| crystal | symmetry | system | theory | theoretical E_gap [eV] |
|---|---|---|---|---|
| CrMnB8 (100) surface | C2/m | thickness t = 5.4 Å | r2SCAN+rVV10 | 0.00 |